Calculations on the indium gallium antimonide InGa6Sb7 (R3m, No. 160) with GGA-PBEsol yield an elastic constant C44 of 25.43 GPa, a ν (Hill average) of 0.263, a hardness (Vickers, empirical estimate) of 4.220 GPa, an isotropic aggregate V_P of 3.943 km s⁻¹, an isotropic aggregate V_S of 2.236 km s⁻¹ and a Debye temperature Θ_D from the average sound velocity of 239.8 K.
With GGA-PBEsol, we obtain for the indium aluminum nitride In6AlN7 (I-4m2, No. 119) an elastic constant C44 of 85.20 GPa, a ν (Hill average) of 0.321, a hardness (Vickers, empirical estimate) of 8.834 GPa, an isotropic aggregate V_P of 5.801 km s⁻¹, an isotropic aggregate V_S of 2.981 km s⁻¹ and a Debye temperature Θ_D from the average sound velocity of 406.1 K.
Calculations on the yttrium nickel germanide YNiGe (P6_3/mmc, No. 194) with PET-OMat-S (machine-learned potential) yield an elastic constant C44 of 56.45 GPa, a ν (Hill average) of 0.301, an isotropic aggregate V_P of 4.808 km s⁻¹, an isotropic aggregate V_S of 2.565 km s⁻¹ and a Debye temperature Θ_D from the average sound velocity of 323.8 K.
With PET-MAD-S 1.6+D3(BJ) (machine-learned potential), we obtain for the barium silver phosphide Ba2AgP (R3m, No. 160) an elastic constant C44 of 16.15 GPa, a ν (Hill average) of 0.297, an isotropic aggregate V_P of 3.147 km s⁻¹, an isotropic aggregate V_S of 1.690 km s⁻¹ and a Debye temperature Θ_D from the average sound velocity of 168.2 K.